DFT (r2SCAN) run on orthorhombic Ca5ScMg6 intermetallic in Immm, orthorhombic finished: width of hyperbolic range = 0.00 eV, mean interband ε2 from 800 to 2500 nm = 18
DFT (r2SCAN) run on Zr3Ni8Zn in R3m finished: width of hyperbolic range = 0.00 eV, mean interband ε2 from 800 to 2500 nm = 58
DFT (r2SCAN) run on BaMg4 in I4/mmm finished: width of hyperbolic range = 0.00 eV, mean interband ε2 from 800 to 2500 nm = 41
DFT (r2SCAN) run on tetragonal Ta2FeRh intermetallic in P4/mmm, tetragonal finished: width of hyperbolic range = 0.00 eV, mean interband ε2 from 800 to 2500 nm = 47
DFT (r2SCAN) run on monoclinic Li8CdTl3 intermetallic in Cm, monoclinic finished: width of hyperbolic range = 0.00 eV, mean interband ε2 from 800 to 2500 nm = 26
DFT (r2SCAN) run on monoclinic YNiZn3 intermetallic in P2_1/m, monoclinic finished: width of hyperbolic range = 0.00 eV, mean interband ε2 from 800 to 2500 nm = 48
r2SCAN+rVV10 run on Sc4C2F3 in P-3m1 finished: width of hyperbolic range = 0.24 eV, mean interband ε2 from 800 to 2500 nm = 1.2
DFT (r2SCAN) run on tetragonal TmNi10Si2 (thulium nickel silicide) in P4/nmm, tetragonal finished: width of hyperbolic range = 0.00 eV, mean interband ε2 from 800 to 2500 nm = 49
r2SCAN+rVV10 run on rhombohedral La3N2 (lanthanum nitride) in R-3m, rhombohedral finished: width of hyperbolic range = 0.00 eV, mean interband ε2 from 800 to 2500 nm = 19
DFT (r2SCAN) run on tetragonal Y2Ir4Ga3Sn intermetallic in P-4m2, tetragonal finished: width of hyperbolic range = 0.00 eV, mean interband ε2 from 800 to 2500 nm = 33
DFT (r2SCAN) run on tetragonal Hf5RuRh4 intermetallic in P4/mmm, tetragonal finished: width of hyperbolic range = 0.00 eV, mean interband ε2 from 800 to 2500 nm = 21
DFT (r2SCAN) run on tetragonal Ni2PtGe (nickel platinum germanide) in P4/mmm, tetragonal finished: width of hyperbolic range = 0.00 eV, mean interband ε2 from 800 to 2500 nm = 38